Calculated properties

Within r²SCAN, Ti6ZnSn [P4/mmm] (superlattice, 2/2 stacking) is found to have a ρ of 5.762 g/cm^3, a mean nearest-neighbour distance of 2.845 Å, an a of 4.062 Å, a lattice parameter c of 16.46 Å, an average bond length from Sn to its 12 closest atoms of 2.925 Å and an average bond length from Zn to its 12 closest atoms of 2.846 Å.